When a neutral S atom on C's site in H-covered (0001) surface of 4H-SiC (slab model with a 0.98 nm² lateral cell) is calculated with HSE06-D3(BJ)//r2SCAN+rVV10 (remark: r2SCAN+rVV10 missed its lab check), the segregation energy, 6th atomic layer → 2nd atomic layer (negative = favourable) is -0.60 eV and the E_seg, 6th → 4th layer (negative if favorable) is -0.17 eV.